Relaxed structures from a DFT study of these cases:
- an O vacancy with added 2 F near the interface of amorphous La2O3 on amorphous SiO2
- an O vacancy near the interface of amorphous La2O3 on amorphous SiO2

They can include metastable forms and reference structures, such as a clean host or a free molecule. Learned potentials proposed many of the starting structures, and made any amorphous part.

A periodic cell (F2La36O123Si35), relaxed in HSE06:
196
Lattice="11 0 0 0 11 0 0 0 26.0342" pbc="T T T"
O 4.687 5.832 0.198
La 4.9 10.501 0.189
O 5.748 8.199 0.296
La 1.335 0.971 0.405
O 0.939 8.214 0.377
O 7.403 10.908 0.611
O 2.676 3.437 0.742
O 9.961 0.526 0.821
La 8.675 3.132 0.786
O 0.083 3.416 0.845
La 10.266 6.502 0.958
O 2.984 10.622 1.155
La 2.766 7.009 1.412
O 5.94 3.265 1.501
O 8.639 5.021 2.22
O 9.56 8.241 2.54
La 7.331 9.08 2.506
O 5.362 10.664 2.489
O 0.866 6.143 2.59
La 6.18 5.401 2.72
O 1.293 1.292 2.84
O 8.507 2.127 2.837
O 3.852 5.633 3.124
La 2.257 3.866 3.183
La 10.12 0.352 3.262
O 2.593 8.384 3.271
La 6.345 1.669 3.363
La 3.01 10.669 3.537
O 6.332 7.561 3.833
La 0.376 7.843 4.104
O 6.638 4.017 4.399
La 9.231 4.145 4.418
O 8.179 10.242 4.39
O 3.424 2.459 4.649
O 0.77 10.244 4.763
O 10.048 1.875 4.988
O 0.772 4.072 4.987
La 4.088 7.471 5.086
O 6.401 1.489 5.624
La 1.2 1.852 5.732
O 8.965 6.068 5.733
O 3.575 9.82 5.797
O 1.717 7.455 5.98
La 7.888 8.334 5.971
La 5.153 3.456 6.185
La 8.475 0.928 6.404
O 3.954 5.509 6.457
O 5.685 7.98 6.854
La 1.656 5.334 6.983
La 1.256 9.59 6.984
O 9.963 8.692 7.085
O 8.764 3.129 7.51
O 10.783 0.581 7.64
O 7.509 10.184 7.617
La 5.025 10.256 7.597
O 1.731 2.943 7.659
La 8.697 5.557 8.019
O 6.364 4.718 8.097
O 5.091 1.858 8.208
O 10.899 5.158 8.627
O 2.788 10.701 8.573
La 4.943 6.53 8.665
La 10.596 2.659 8.987
O 2.719 6.024 9.031
La 9.411 9.825 9.092
La 7.022 2.757 9.201
La 3.101 2.047 9.328
F 8.018 7.571 9.358
O 4.844 8.857 9.644
O 8.924 1.243 9.928
O 8.534 4.375 10.192
O 0.28 8.85 10.43
La 1.119 5.702 10.542
O 1.212 3.366 10.642
La 2.647 9.654 10.74
O 2.591 0.862 11.192
O 5.893 6.375 11.171
O 8.481 9.78 11.346
O 4.109 3.522 11.386
La 6.379 8.655 11.388
O 6.506 2.198 11.482
F 2.846 7.282 11.633
La 8.546 1.046 12.144
La 7.947 5.231 12.105
Si 5.331 2.948 12.289
O 4.968 10.314 12.342
La 10.26 8.714 12.548
La 1.999 2.467 12.608
O 10.637 6.2 12.639
La 4.335 5.904 12.837
O 10.961 1.423 12.963
O 1.493 9.571 13.036
O 5.929 4.211 13.108
O 1.881 4.934 13.145
O 8.768 3.281 13.227
O 8.156 7.548 13.237
O 4.598 1.87 13.295
Si 4.78 0.265 13.603
Si 0.532 5.532 13.82
O 5.683 7.558 13.831
O 9.542 10.585 13.96
Si 10.599 0.714 14.383
Si 2.037 10.091 14.439
O 3.388 10.984 14.385
Si 7.141 7.672 14.501
O 6.106 0.21 14.576
O 10.703 4.395 14.639
Si 9.412 3.389 14.687
O 0.933 6.689 14.931
O 0.923 0.091 15.123
O 9.919 1.945 15.253
O 3.515 6.301 15.411
O 2.423 8.809 15.363
O 7.349 9.04 15.366
O 7.491 6.482 15.573
O 8.26 3.983 15.687
Si 2.193 7.276 15.739
Si 6.719 10.431 15.861
O 5.648 4.76 16.156
Si 7.262 5.083 16.322
Si 4.244 5.402 16.606
O 7.81 0.343 16.654
O 5.498 10.164 16.892
O 3.133 4.29 16.982
O 2.077 7.259 17.357
O 0.962 2.905 17.714
O 4.487 6.409 17.848
O 7.605 5.127 17.92
Si 8.282 1.112 17.991
O 9.889 1.319 18.079
O 7.561 2.552 18.183
Si 2.365 3.539 18.189
Si 3.326 7.417 18.391
Si 5.184 9.854 18.433
O 3.892 8.904 18.497
O 3.374 2.369 18.639
Si 10.745 2.534 18.721
O 9.751 3.804 18.896
Si 8.133 3.915 18.861
O 6.489 9.134 19.114
O 4.825 0.225 19.221
O 7.874 0.3 19.316
O 1.947 4.548 19.398
Si 3.772 1.3 19.775
O 2.859 6.956 19.841
Si 7.584 9.908 20.034
O 0.375 2.153 20.172
O 2.45 0.527 20.291
O 9.018 9.188 20.297
O 7.625 4.078 20.39
Si 2.508 5.551 20.535
O 4.428 2.175 20.978
O 3.865 4.839 21.038
Si 1.102 1.006 21.06
O 0.052 10.797 21.139
O 0.323 8.211 21.258
Si 10.253 9.419 21.347
O 6.812 10.198 21.417
Si 4.409 3.551 21.821
O 1.518 5.956 21.763
Si 7.457 3.869 21.977
Si 1.351 7.503 22.295
O 2.873 8.116 22.297
O 5.877 3.893 22.355
O 1.602 1.573 22.493
O 8.02 2.429 22.495
O 8.133 5.074 22.799
O 9.571 9.489 22.798
Si 6.298 10.143 22.915
O 3.482 3.371 23.138
O 4.76 9.707 23.135
Si 3.86 8.41 23.524
O 6.375 0.609 23.593
Si 2.42 2.253 23.718
O 7.178 9.082 23.75
O 0.842 7.797 23.796
Si 7.55 1.716 23.886
O 4.844 7.202 23.935
O 9.007 7.204 24.012
Si 8.758 8.779 23.97
Si 8.316 5.752 24.258
O 8.788 0.922 24.578
O 1.311 3.076 24.597
O 3.313 1.415 24.765
O 0.933 10.363 24.792
O 6.976 2.778 24.925
O 3.031 8.745 24.888
O 6.886 6.047 24.991
Si 1.325 8.855 24.997
O 9.208 4.969 25.299
Si 5.562 6.903 25.385
O 9.159 9.389 25.409
La 4.827 3.541 25.651
O 1.362 5.564 25.879
Si 8.825 10.921 25.898
Si 1.316 3.989 26.004

A periodic cell (F2La36O123Si35), relaxed in HSE06:
196
Lattice="11 0 0 0 11 0 0 0 26.0342" pbc="T T T"
O 4.7 5.809 0.203
La 4.897 10.479 0.184
O 5.761 8.179 0.293
La 1.333 0.955 0.4
O 0.942 8.187 0.382
O 7.405 10.894 0.615
O 2.671 3.425 0.74
O 9.963 0.508 0.819
La 8.673 3.111 0.786
O 0.079 3.391 0.837
La 10.257 6.477 0.946
O 2.98 10.604 1.142
La 2.759 6.952 1.415
O 5.935 3.226 1.506
O 8.63 5.001 2.21
O 9.556 8.214 2.537
La 7.323 9.05 2.496
O 5.358 10.634 2.478
O 0.849 6.091 2.588
La 6.173 5.373 2.716
O 1.301 1.285 2.844
O 8.512 2.108 2.841
O 3.845 5.581 3.125
La 2.236 3.809 3.192
La 10.118 0.324 3.264
O 2.572 8.335 3.264
La 6.361 1.623 3.364
La 2.996 10.623 3.526
O 6.317 7.539 3.833
La 0.359 7.788 4.092
O 6.658 3.993 4.389
La 9.22 4.125 4.424
O 8.151 10.238 4.377
O 3.401 2.462 4.704
O 0.732 10.192 4.734
O 10.06 1.839 4.996
O 0.779 4.033 5.022
La 4.082 7.46 5.088
O 6.382 1.485 5.632
O 8.963 6.049 5.706
O 3.608 9.808 5.721
La 1.194 1.79 5.771
O 1.702 7.397 6.001
La 7.837 8.344 5.972
La 5.159 3.455 6.16
La 8.465 0.929 6.414
O 3.958 5.517 6.469
La 1.667 5.256 6.95
O 5.654 7.985 6.874
La 1.159 9.505 6.985
O 9.873 8.58 7.155
O 8.79 3.142 7.512
O 7.484 10.188 7.61
La 4.946 10.251 7.593
O 10.698 0.528 7.654
O 1.655 2.898 7.705
La 8.752 5.629 8.013
O 6.404 4.792 8.121
O 5.038 2.009 8.224
O 2.704 10.302 8.476
O 10.949 5.248 8.604
La 4.96 6.507 8.699
La 10.585 2.652 9.028
La 9.368 9.817 9.114
La 7.055 2.801 9.185
O 2.901 5.378 9.151
La 3.206 2.74 9.428
F 8.008 7.57 9.449
O 4.88 8.88 9.675
O 8.891 1.267 9.958
O 8.597 4.396 10.164
O 0.241 8.824 10.446
La 1.103 5.779 10.536
O 1.119 3.483 10.72
La 2.698 9.818 10.697
O 2.656 1.114 10.987
O 5.901 6.37 11.161
La 6.379 8.67 11.405
O 8.469 9.813 11.378
O 6.509 2.366 11.498
F 2.889 7.324 11.452
O 4.105 3.689 11.581
La 7.962 5.25 12.081
La 8.508 1.069 12.168
O 4.974 10.402 12.318
Si 5.366 3.056 12.398
La 10.272 8.74 12.549
La 1.983 2.49 12.614
O 10.652 6.222 12.637
La 4.314 5.956 12.818
O 10.96 1.423 12.943
O 1.526 9.652 13
O 8.781 3.306 13.226
O 5.969 4.308 13.22
O 1.895 4.971 13.163
O 8.171 7.541 13.241
O 4.645 1.924 13.344
Si 4.807 0.311 13.61
Si 0.539 5.561 13.825
O 5.689 7.62 13.809
O 9.539 10.609 13.974
O 3.405 0.032 14.379
Si 10.603 0.736 14.377
Si 2.056 10.133 14.423
Si 7.144 7.683 14.494
O 6.136 0.216 14.574
O 10.709 4.426 14.645
Si 9.419 3.419 14.688
O 0.936 6.727 14.93
O 0.937 0.124 15.112
O 9.936 1.974 15.244
O 2.438 8.837 15.328
O 3.524 6.33 15.413
O 7.374 9.045 15.366
O 7.457 6.493 15.575
O 8.264 4.002 15.688
Si 2.203 7.31 15.732
Si 6.737 10.431 15.862
O 5.641 4.756 16.181
Si 7.253 5.09 16.323
Si 4.239 5.416 16.606
O 7.82 0.342 16.663
O 5.506 10.161 16.881
O 3.115 4.311 16.97
O 2.08 7.306 17.349
O 0.964 2.905 17.712
O 7.609 5.134 17.921
O 4.477 6.418 17.853
Si 8.289 1.116 17.997
O 9.896 1.322 18.078
O 7.566 2.557 18.176
Si 2.365 3.549 18.181
Si 3.324 7.434 18.394
Si 5.194 9.864 18.427
O 3.902 8.916 18.507
O 3.384 2.386 18.627
Si 10.748 2.538 18.722
O 9.755 3.809 18.895
Si 8.136 3.92 18.857
O 6.499 9.147 19.107
O 4.835 0.242 19.203
O 7.883 0.312 19.327
O 1.945 4.553 19.392
Si 3.777 1.312 19.76
O 2.846 6.964 19.837
Si 7.59 9.915 20.035
O 0.376 2.154 20.173
O 2.455 0.535 20.269
O 9.022 9.191 20.3
O 7.627 4.071 20.387
Si 2.505 5.554 20.53
O 4.428 2.182 20.97
O 3.864 4.844 21.035
Si 1.109 1.003 21.051
O 0.061 10.792 21.135
O 0.325 8.207 21.26
Si 10.259 9.416 21.348
O 6.81 10.197 21.417
Si 4.408 3.555 21.816
O 1.514 5.949 21.76
Si 7.457 3.858 21.973
O 5.878 3.894 22.35
Si 1.351 7.494 22.297
O 2.874 8.102 22.299
O 1.614 1.561 22.486
O 8.011 2.414 22.491
O 8.144 5.058 22.793
O 9.579 9.482 22.8
Si 6.299 10.127 22.915
O 3.483 3.368 23.134
O 4.763 9.688 23.138
Si 3.862 8.391 23.527
O 6.375 0.59 23.601
Si 2.425 2.244 23.712
O 7.183 9.061 23.738
O 0.844 7.782 23.799
Si 7.548 1.702 23.886
O 4.842 7.181 23.939
O 9.013 7.189 24.011
Si 8.763 8.764 23.966
Si 8.322 5.736 24.252
O 8.787 0.909 24.579
O 1.311 3.058 24.591
O 3.318 1.406 24.76
O 0.933 10.341 24.799
O 6.975 2.765 24.923
O 3.034 8.726 24.892
O 6.891 6.029 24.981
Si 1.329 8.834 25.005
O 9.21 4.948 25.293
Si 5.569 6.882 25.385
O 9.155 9.373 25.408
La 4.826 3.514 25.655
O 1.352 5.544 25.869
Si 8.825 10.906 25.898
Si 1.311 3.969 25.998
